## W-N bond breaking by aqueous HF etchant on surface-oxidized W nitride (surface cluster model WO2(OH)-NHWO2OH), 3 further explicit waters, etchant at 1 mol/L, a path on which the metal first binds the new group
LC-ωPBE-D3(BJ)/SMD//B3LYP-D4 results
remark: this method missed its lab check; includes the metal's uptake of water; the metal may hold too few waters; forms with a further bridge, which can be much lower, were left out
relative Gibbs energy of the pre-reactive complex (25 °C, separated reactants as zero): -39.8 kJ mol⁻¹
Gibbs free energy of the first transition state (W-F bond formation) relative to the separated reactants at 25 °C: -28.7 kJ mol⁻¹
ΔG of the intermediate vs. separated reactants (bond intact, new ligand other than H2O on the metal, 25 °C): -31.5 kJ mol⁻¹
free energy of the product complex with respect to the isolated reactants at 25 °C: -123.7 kJ mol⁻¹

## aqueous-phase reaction Ga(OH)F(H2O)-NHGa(OH)2(H2O) + H2O2 breaking the Ga-N bond but not the O-O bond of H2O2 (cluster model of GaN), 3 further explicit waters, etchant at 1 mol/L, a path on which the metal first binds the new group
ωB97M-V/C-PCM//B3LYP-D4 results
remark: this method missed its lab check; includes the metal's uptake of water; the metal may hold too few waters; forms with a further bridge, which can be much lower, were left out
relative Gibbs energy of the pre-reactive complex (25 °C, separated reactants as zero): -11.6 kJ mol⁻¹
ΔG at 25 °C from the separated reactants to the first transition state (Ga–O bond formation with hydrogen transfer): 30.6 kJ mol⁻¹
ΔG of the intermediate vs. separated reactants (bond intact, new ligand other than H2O on the metal, 25 °C): -0.9 kJ mol⁻¹
ΔG of TS2 vs. separated reactants (Ga–N cleavage, 25 °C): 53.8 kJ mol⁻¹
free energy of the product complex with respect to the isolated reactants at 25 °C: -13.9 kJ mol⁻¹

## Ti on Ni's site in amorphous Ni55W45, mean over sites
PBEsol on r2SCAN geometries results
remark: not checked against measurements; a learned potential made the glass
substitutional energy with respect to bulk titanium and bulk nickel: -0.18 eV

## AlN (space group P63mc), Cd on Al's site at the threading edge (a-type) dislocation, Burgers vector 1/3⟨11-20⟩, line along [0001], glide plane (1-100), core structure: 4 ring, one defect per 10.0 Å of line
HSE06 on r2SCAN geometries results
remark: not checked against measurements
most stable charge state at the dislocation core with the Fermi level at mid-gap: -1 e
most stable charge state in the bulk with the Fermi level at mid-gap: -1 e
Fermi level above the bulk VBM at which the defect at the core changes between charge states 0 and -1: 1.46 eV
charge transition level ε(+1/0) in the bulk, relative to the VBM: 0.31 eV
charge transition level ε(0/-1) in the bulk, relative to the VBM: 1.01 eV